{"compound": "a Ge vacancy near the interface of SiO2 on Si0.75Ge0.25(001) strained to Si", "system": "6.3 Å into the Si0.75Ge0.25 from interface 1, at a site bonded to 1 Ge + 3 Si", "method": "HSE06", "remark": "one site in one model; one charge is only metastable; a nearby site is lower; a lower state of another sort isn't counted; this method missed its lab check", "thermodynamic charge-state transition energy (+1/0) from the valence band top of Si0.75Ge0.25 [eV]": -0.06, "trap level (+1/0) below EC of Si0.75Ge0.25 [eV]": 0.98, "ε(+1/0) − E_VBM, a-SiO2 [eV]": 3.66, "EC − Et (+1/0, a-SiO2) [eV]": 3.81}
{"compound": "Si vacancy with added 3 H near the interface of HfO2/SiO2 on Si0.75Ge0.25(001) strained to Si", "system": "d = 3.1 Å into Si0.75Ge0.25, measured from interface 1 (SiO2 on the upper (001) face of Si0.75Ge0.25)", "method": "r²SCAN", "remark": "one site in one model; one charge is only metastable; the same calculation in HSE06 missed its lab check", "thermodynamic charge-state transition energy (+1/0) from the valence band top of Si0.75Ge0.25 [eV]": -0.02}